We ran DD-PBE0 on HSE06 geometries on the complex formed by Li replacing Ga and Sc replacing Ga in wurtzite gallium nitride (P63mc) (charge 0, spin 1, about Cs symmetry, nucleus: Ga with 4 N at 1.89 to 1.97 Å, 3.29 Å from the atom with the most spin, mean of 2 alike) (remark: the isotropic part lacks core polarization) and found that its Fermi contact term for ⁶⁹Ga is -10.2 MHz and its Ga-69 dipolar hyperfine constant A_dip (A∥ = A_iso + 2A_dip) is 0.44 MHz.